Simulation summary

PET-OMAD-S (machine-learned potential) predicts that a Zn-for-Au substitution (ZnAu) (next to 6 Al and 3 Sc) in AlAuSc [No. 190] (1 out of 12) has a substitution energy of 1.08 eV. hybrid DFT (HSE06) predicts that a Si-for-Se substitution (SiSe) in stannite CZGSe (1 out of 16) has a theoretical gap between filled and empty levels of 0.000 eV. DFT-PBEsol gives a neutral Ru monovacancy (VRu) in Ir₅Ru [No. 65] (36-atom host supercell) a density of states within about 0.4 eV of the Fermi level of 0.941 states/eV per atom. rev-vdW-DF2 gives a neutral Se vacancy (6-fold site) in Sb3Se4 [R-3m] (49-atom cell, Se-rich) (remark: doubtful: it includes the strain energy of another functional's geometry) a defect formation energy of -0.18 eV. DFT (r2SCAN) gives Ga₃NbTi₄ (101) [No. 140] (11.2 Å thin film) a net moment of 0.43 μB/atom. HISS gives a neutral P interstitial in CaMgCu2P2 [P-3m1] (24-atom cell) a density of states within about 0.4 eV of the Fermi level of 0.208 states/eV per atom. HSE06+D3 predicts that a B-for-C substitution (BC) (site 1 of 4) in (pentafluorophenyl)silver(I) [No. 63] (x_B = 4.17%) has a theoretical widest gap near the Fermi level of 2.361 eV, a theoretical gap between filled and empty levels of 1.360 eV, a net spin moment of the cell of 1 μB and a largest spin moment on one atom of 0.196 μB. rVV10 predicts that a sheet of HfSn2S4Se2 [C2/m] (3 layers) has a hole mass (harmonic mean over directions) of 0.248 m_e. SevenNet-0+D3(BJ) (machine-learned potential) gives ordered In₀.₇₅Ga₀.₂₅Se [No. 6] a bulk modulus of 32 GPa. PBEsol+D3(BJ) gives a neutral Ga-on-In antisite (next to 2 P and 2 Sb) in In2Ga3P2Sb3 [Cm] (30-atom cell, from the pure elements) (remark: doubtful: it includes the strain energy of another functional's geometry) a defect formation energy of 0.02 eV. DFT (r2SCAN) predicts that Au₁₅Pt [No. 187] has a lattice constant a of 5.725 Å and a lattice constant c of 9.824 Å. vdW-DF-cx predicts that Mo₃V₂Nb₄ (11-20) [No. 164] (4.5 Å thin film) has a work function of 4.12 eV. DFT (LDA) gives a sheet of HgTeSe2 [C2/m] (1 layer) a theoretical band gap of 1.47 eV. rMS-RPBEl predicts that a neutral N monovacancy (VN) (next to 3 Mo and 3 Ti) in MoTi₂HfN₄ [No. 164] (32-atom host supercell) has a density of states within about 0.4 eV of the Fermi level of 0.514 states/eV per atom. WC gives Ga₇Fe₅Zr [No. 5] a density of states within about 0.4 eV of the Fermi level of 0.615 states/eV per atom, a spin polarisation near the Fermi level of -21.63 % and a largest spin moment on one atom of 2.308 μB. SCAN+rVV10 gives SnAg₂BeSe₄ [No. 82] a hole mass (harmonic mean over directions) of 0.305 m_e. hybrid DFT (HSE06) gives a Sr-for-La substitution (SrLa) (site 2 of 2) in α-W₂La₂O₉ (1 out of 4) a lattice constant a of 7.083 Å, a lattice constant b of 7.337 Å, a lattice constant c of 7.341 Å, a mean distance from the doped site to its 9 nearest neighbours of 2.637 Å and a change in volume per atom of 0.994 %. hybrid DFT (HSE06) predicts that Ti2TaNbN4 [I4/mmm] (remark: doubtful: it includes the strain energy of another functional's geometry) has an energy of formation of -1.42 eV/atom. DFT-PBEsol predicts that CrSr₂BaF₈ (110) [No. 2] (10.6 Å thin film) has a largest spin moment on one atom of 3.168 μB. HISS predicts that a Mo-for-Ti substitution (MoTi) in GaNb₆Ti [No. 38] (1 out of 4) has a density of states within about 0.4 eV of the Fermi level of 0.777 states/eV per atom. AM05 predicts that Al₃Cu₂Ni₂ (11-20) [No. 160] (5.4 Å thin film) has a work function of 4.14 eV. DFT-PBEsol predicts that a neutral Ir monovacancy (VIr) in GaIrFe₆ [No. 166] (32-atom host supercell) has a density of states within about 0.4 eV of the Fermi level of 0.850 states/eV per atom, a spin polarisation near the Fermi level of -20.03 %, a net spin moment of the cell of 59.39 μB and a largest spin moment on one atom of 2.660 μB. PET-OMat-S (machine-learned potential) predicts that B8 aluminium phosphide (10-10) (15.5 Å thin film) has a surface energy of 0.90 J/m2. r2SCAN+D3(BJ)-ATM gives a free-standing 2D crystal of Pt₂Sn₂TiSe₁₀ [No. 12] (thickness of 2 layers) a theoretical smallest direct gap of 0.680 eV.